DFT results

crystal; space group; method; result
Sr4LaFe4CrO15; Cm; r2SCAN+U shifted to the HSE06 gap; "calculated absorption edge offset above Eg 0.00 eV; optical absorption edge at 10 μm⁻¹ (direct transitions only) 1.40 eV; absorption coefficient at 589 nm from direct transitions 26 per μm; ideal solar cell efficiency for a 0.5 μm thick absorber with direct absorption only 32.8 %"
orthorhombic BaEuZnS₃; Cmcm; r2SCAN+rVV10; "occupation n_5p per Ba atom 6.0; band center ε_5p − EF of occupied Ba states -14.45 eV; occupation n_5d per Eu atom 1.6; occupation n_4f per Eu atom 6.9; band center ε_4f − EF of occupied Eu states -0.21 eV; occupation n_3d per Zn atom 10"